Computed values

r²SCAN-D4//ωB97X-D3(BJ) gives GeHI⁻ formation by electron attachment to gas-phase GeH₂I with loss of a neutral hydrogen atom (remark: not checked against measurements) a thermochemical threshold energy at 0 K of 0.40 eV.

PBE0-D3(BJ)//ωB97X-D3(BJ) gives the gas-phase dissociative ionization e⁻ + SbH2(SMe) → SbH2⁺ + SMe + 2 e⁻ (remark: not checked against measurements) a thermochemical threshold energy at 0 K of 11.09 eV.

r²SCAN-D4//ωB97X-D3(BJ) gives the gas-phase dissociative electron attachment e⁻ + Si(NH2)(NMe2)3 → Si(NMe2)3 + NH2⁻ (remark: not checked against measurements) a thermochemical threshold energy at 0 K of 3.86 eV.

ωB97M-V//ωB97X-D3(BJ) predicts that the gas-phase dissociative ionization e⁻ + SbCl2(OMe) → SbCl2 + OCH3⁺ (rearranged) + 2 e⁻ (remark: not checked against measurements) has a thermochemical threshold energy at 0 K of 10.23 eV.

PBE0-D3(BJ)//ωB97X-D3(BJ) predicts that the gas-phase ion-pair formation e⁻ + Ta(O)Me2 → TaMe2⁺ + O⁻ + e⁻ (remark: not checked against measurements) has a thermochemical threshold energy at 0 K of 13.29 eV.

r²SCAN-D4//ωB97X-D3(BJ) gives the gas-phase dissociative electron attachment e⁻ + Co(OMe) → Co⁻ + OCH3 (remark: not checked against measurements; a ground state's spin is unsure) a thermochemical threshold energy at 0 K of 2.00 eV.

B2GP-PLYP-D3(BJ)//ωB97X-D3(BJ) predicts that the gas-phase dissociative electron attachment e⁻ + SiH2ClI → SiHClI⁻ + H (remark: not checked against measurements) has a thermochemical threshold energy at 0 K of 1.18 eV.

B2GP-PLYP-D3(BJ)//ωB97X-D3(BJ) predicts that the gas-phase electron–CoF₂Cl collision process yielding the CoFCl⁺ fragment ion, a neutral F atom and 2 free electrons (remark: not checked against measurements) has a thermochemical threshold energy at 0 K of 13.64 eV.

CCSD(T)//ωB97X-D3(BJ) predicts that the gas-phase dissociative ionization e⁻ + Si(nPr)Cl3 → Si(nPr)Cl2 + Cl⁺ + 2 e⁻ (remark: not checked against measurements) has a thermochemical threshold energy at 0 K of 17.70 eV.

CCSD(T)//ωB97X-D3(BJ) predicts that the ionizing electron–TeCl(NH₂) collision producing TeCl + NH₂⁺ + 2e in the gas phase (remark: not checked against measurements) has a thermochemical threshold energy at 0 K of 13.48 eV.

r²SCAN-D4//ωB97X-D3(BJ) gives the gas-phase dissociative ionization e⁻ + ScCl2(SMe) → ScCl2⁺ + SMe + 2 e⁻ (remark: not checked against measurements) a thermochemical threshold energy at 0 K of 10.69 eV.

B2GP-PLYP-D3(BJ)//ωB97X-D3(BJ) gives the gas-phase ion-pair formation e⁻ + FeO(OH)2 → Fe(OH)2⁺ + O⁻ + e⁻ (remark: not checked against measurements; the double hybrid and the other functionals disagree; spin-contaminated) a thermochemical threshold energy at 0 K of 9.58 eV.

B2GP-PLYP-D3(BJ)//ωB97X-D3(BJ) predicts that the gas-phase dissociative ionization e⁻ + GaCl3(SMe2) → GaCl3 + Me2S⁺ + 2 e⁻ (remark: not checked against measurements) has a thermochemical threshold energy at 0 K of 9.76 eV.

B2GP-PLYP-D3(BJ)//ωB97X-D3(BJ) predicts that the gas-phase dissociative electron attachment e⁻ + GaH3(NH3) → GaH3⁻ + NH3 (remark: not checked against measurements) has a thermochemical threshold energy at 0 K of 0.61 eV.

r²SCAN-D4//ωB97X-D3(BJ) gives SbH₂⁻ formation by electron attachment to gas-phase SbH₂Br with loss of a neutral bromine atom (remark: not checked against measurements) a thermochemical threshold energy at 0 K of 1.43 eV.

ωB97M-V//ωB97X-D3(BJ) gives the electron-induced dipolar dissociation of gaseous HCNH into H⁻ and HCN⁺ (parent molecule: iminomethyl radical) (remark: not checked against measurements) a thermochemical threshold energy at 0 K of 13.40 eV.

ωB97M-V//ωB97X-D3(BJ) predicts that the gas-phase dissociative electron attachment e⁻ + ZrCl(NMe2) → ZrCl + NMe2⁻ (remark: not checked against measurements; a ground state's spin is unsure) has a thermochemical threshold energy at 0 K of 3.49 eV.

B2GP-PLYP-D3(BJ)//ωB97X-D3(BJ) predicts that the gas-phase ion-pair formation e⁻ + Mo(PhEt) → Mo⁻ + PhEt⁺ + e⁻ (PhEt: ethylbenzene) (remark: not checked against measurements) has a thermochemical threshold energy at 0 K of 9.73 eV.

PBE0-D3(BJ)//ωB97X-D3(BJ) gives electron-attachment-induced NH₂ loss from gas-phase GeCl₂(NH₂)₂ giving GeCl₂(NH₂)⁻ (remark: not checked against measurements) a thermochemical threshold energy at 0 K of 0.50 eV.

r²SCAN-D4//ωB97X-D3(BJ) predicts that the gas-phase dissociative ionization e⁻ + TiCl(OH)3 → Ti(OH)3⁺ + Cl + 2 e⁻ (remark: not checked against measurements) has a thermochemical threshold energy at 0 K of 11.63 eV.

r²SCAN-D4//ωB97X-D3(BJ) gives the gas-phase dissociative electron attachment e⁻ + GaHF → GaH⁻ + F (remark: not checked against measurements) a thermochemical threshold energy at 0 K of 3.96 eV.

B2GP-PLYP-D3(BJ)//ωB97X-D3(BJ) predicts that TaCl₂⁻ formation by electron attachment to gas-phase TaHCl₂ with loss of a neutral hydrogen atom (remark: not checked against measurements; a ground state's spin is unsure) has a thermochemical threshold energy at 0 K of 1.45 eV.

B2GP-PLYP-D3(BJ)//ωB97X-D3(BJ) predicts that the gas-phase dissociative electron attachment e⁻ + TeCl(NHMe) → TeCl + NHMe⁻ (remark: not checked against measurements) has a thermochemical threshold energy at 0 K of 1.82 eV.

PBE0-D3(BJ)//ωB97X-D3(BJ) gives the gas-phase ion-pair formation e⁻ + GaMe(OMe) → Ga(OMe)⁺ + CH3⁻ + e⁻ (remark: not checked against measurements) a thermochemical threshold energy at 0 K of 9.86 eV.

CCSD(T)//ωB97X-D3(BJ) predicts that the gas-phase dissociative ionization e⁻ + AsH(NHMe)2 → As(NHMe)2⁺ + H + 2 e⁻ (remark: not checked against measurements) has a thermochemical threshold energy at 0 K of 8.81 eV.

B2GP-PLYP-D3(BJ)//ωB97X-D3(BJ) gives the gas-phase dissociative electron attachment e⁻ + Zn(tBu)2 → Zn(tBu) + tBu⁻ (remark: not checked against measurements) a thermochemical threshold energy at 0 K of 2.50 eV.

PBE0-D3(BJ)//ωB97X-D3(BJ) gives the gas-phase electron-impact dissociative ionization LaHCl₂ + e⁻ → Cl⁺ + LaHCl + 2e⁻ (remark: not checked against measurements) a thermochemical threshold energy at 0 K of 18.22 eV.

B2GP-PLYP-D3(BJ)//ωB97X-D3(BJ) predicts that the gas-phase dissociative ionization e⁻ + Ta(OEt)2 → Ta(OEt) + OEt⁺ (rearranged) + 2 e⁻ (remark: not checked against measurements; a ground state's spin is unsure; spin-contaminated) has a thermochemical threshold energy at 0 K of 11.93 eV.

r²SCAN-D4//ωB97X-D3(BJ) predicts that the gas-phase dissociative ionization e⁻ + HfBr(NMe2)2 → HfBr(NMe2)⁺ + NMe2 + 2 e⁻ (remark: not checked against measurements) has a thermochemical threshold energy at 0 K of 10.29 eV.

CCSD(T)//ωB97X-D3(BJ) gives the gas-phase dissociative ionization e⁻ + Rh(NMe2) → Rh⁺ + NMe2 + 2 e⁻ (remark: not checked against measurements; an atom's spin-orbit lowering may be too small) a thermochemical threshold energy at 0 K of 9.70 eV.

PBE0-D3(BJ)//ωB97X-D3(BJ) gives the ionizing electron–In(NH₂)₂ collision producing In(NH₂) + NH₂⁺ + 2e in the gas phase (remark: not checked against measurements) a thermochemical threshold energy at 0 K of 12.30 eV.

ωB97M-V//ωB97X-D3(BJ) predicts that the gas-phase dissociative ionization e⁻ + H3PO3 → HOPHO + OH⁺ + 2 e⁻ (parent molecule: phosphonic acid) (remark: not checked against measurements) has a thermochemical threshold energy at 0 K of 18.04 eV.